First-principles data

Q: What does r²SCAN give for a Pb atom occupying a Ti lattice site (Pb$_\text{Ti}$) in a sheet of TiBr$_3$ (1 in 8)?
A: The net spin moment of the cell is 6 μB and the largest spin moment on one atom is 0.808 μB.

Task: estimate the r²SCAN result for a (010) slab of InAl$_5$N$_6$ (C2/m) (13.3 Å film) (remark: doubtful: it includes the strain energy of another functional's geometry).
Answer: surface energy 3.53 J/m2

Q: What does GGA-PBEsol give for the (0001) surface of Mn3Sn (P63/mmc) (4.2 Å film)?
A: The surface energy is 1.85 J/m2.

Q: What does RPBE give for a (100) slab of HfO$_2$ (P4$_2$/nmc) (3.6 Å film)?
A: The computed band gap is 3.90 eV.
In experiments on bulk HfO2 (phase not stated), the band gap is 5.8 eV (approximate value).